Computed values

[r²SCAN+U and HSE06] ZnCoFe4O8 (F-43m): elastic constant (C11) = 252 GPa, elastic constant (C12) = 151 GPa, elastic constant (C44) = 94.7 GPa